DFT results

## In7P6As (#44), -1.5% [001] uniaxial strain, lateral dimensions fixed
GFN1-xTB (tight binding) results
energy relative to the unstrained cell: 1.659 meV/atom
uniaxial stress, positive in tension: -1.333 GPa